At the a mean-field microkinetic model on RPBE//rev-vdW-DF2 (worse than guessing on published processes) level, thermal atomic layer deposition of Ru on Ru(10-15) from Ru(tmm)(CO)3 and N2H4, with the metal precursor dosed first (doses: 10 Pa for 2 s then 100 Pa for 10 s, with 5 s purges, tmm: trimethylenemethane) (remark: this model missed its lab check; every site acts as a step edge in the model; the precursor already loosens a ligand as it lands; the model has no sink for the precursor's carbon, so any that stays limits growth; self-limited growth) shows a net GPC (Ru, 400 °C) of 0.17 atoms/nm².